DFT-PBEsol gives BaCa (P-3m1) a density of 3.046 g/cm³, a mean distance to the nearest neighbour of 3.989 Å, a lattice constant a of 4.079 Å, a lattice constant c of 13.42 Å and a mean distance from the Ca site to its 12 nearest neighbours of 4.040 Å.
DFT-r2SCAN gives Li3VO4 (I-42m) a density of 2.687 g/cm³, a mean distance to the nearest neighbour of 1.808 Å, a lattice constant a of 4.416 Å, a lattice constant c of 8.605 Å and a mean distance from the Li site to its 4 nearest neighbours of 1.964 Å.